At the PBEsol + transition-state theory with r²SCAN vibrations level, the Si adatom on Ni/Si-terminated fluorite NiSi2(331) (unreconstructed surface, lowest-energy termination) (remark: the same calculation in r2SCAN missed its lab check on pure metals' adatoms; which defect holds an off-stoichiometry is unsure; this ideal face wouldn't be stable in equilibrium) shows a log₁₀ δD (surface mass transport, cm³/s, 100 °C, along [-110], stoichiometric) of -22.3, a log₁₀ δD (surface mass transport, cm³/s, 300 °C, along [-110], stoichiometric) of -18.0 and a log₁₀ δD (surface mass transport, cm³/s, 400 °C, along [-110], stoichiometric) of -16.8.
According to RPBE//rev-vdW-DF2, the reaction SiN* → N* + Si* on Al/Sc-terminated Al3Sc(111) has a barrier height from the adsorbed reactant to the transition state of 0.84 eV.
At the transition-state theory on optB88-vdW//r²SCAN+rVV10 level, RuO4 adsorbed on a full inhibitor layer of benzotriazole (bound by benzotriazole → C6H5N3*; 1.9 per nm²) on clean Ru(0001) (in-plane cell area 1.57 nm², pressure of the gas 10 Pa) (remark: not checked against measurements; with estimated vibrations) shows a log10(θ) at adsorption-desorption equilibrium for the intact molecule, 250 °C, reactions ignored of 0.0.
According to PBEsol with a finer k-mesh on r²SCAN+rVV10 geometries, a shorted capacitor of polar (Pca21) Hf0.5Zr0.5O2 (111) between Ru(0001) electrodes (6 cation planes thick, ordered alloy, hcp Ru strained to fit the film, abrupt single-domain model, polarization counted from cubic fluorite, with 1/2 H added for each outermost cation at its top interface) (remark: not checked against measurements) has a net energy change on reversing the polarization from down to up of -0.20 J m⁻².